Calculated properties

Calculations on neutral lithium at an interstitial site (Li_i) in double perovskite NaCs2SbCl6 (30-site supercell) with TASK yield a total magnetization of the cell of 1.008 μ_B and a max. atomic spin moment m$_s$ of 0.427 μ_B.
Calculations on Ni$_{\mathrm{Al}}$ in aluminium oxide (Al$_2$O$_3$) (Pbcn, #60) (on 1 of 16 sublattice sites) with LDA+U yield a total magnetization of the cell of 1 μ_B and a max. atomic spin moment m$_s$ of 0.877 μ_B.